Calculated properties

Task: estimate the GGA-PBEsol result for monoclinic Ge2SiN4 in P21/m (under biaxial strain of +1.5% in the (001) plane).
Answer: a 7.997 angstrom, unit-cell edge length b 3.067 angstrom, unit cell dimension c 7.872 angstrom, density 4.567 g/cc, mean nearest-neighbor separation 1.786 angstrom and shortest N–neighbor distance in the first coordination shell 1.732 angstrom

Task: estimate the GGA-PBEsol result for orthorhombic Mn2HgSn in Pmmm.
Answer: density of states within about 0.4 eV of the Fermi energy 0.683 states/eV per atom and maximum site-projected spin moment 3.434 μ_B